Calculated properties

rhombohedral Fe₃Ge₂ [R3̄m] | r2SCAN (remark: doubtful) | Hill-averaged shear modulus G_H 75.39 GPa | E_VRH 187.6 GPa | elastic constant C11 263.4 GPa | elastic constant C12 88.65 GPa | elastic constant C13 45.97 GPa | elastic constant C33 223.4 GPa
monoclinic ordered ZnS₀.₅Se₀.₅ [Cm], Te dopant on a S site (site 1 of 3), sublattice concentration 1/9 | r2SCAN | a 6.815 angstrom | b-axis length 3.934 angstrom | c 19.45 angstrom | doped-site bond distance d_avg, averaged over the 4 nearest neighbours 2.590 angstrom | volumetric strain based on volume per atom 2.181 %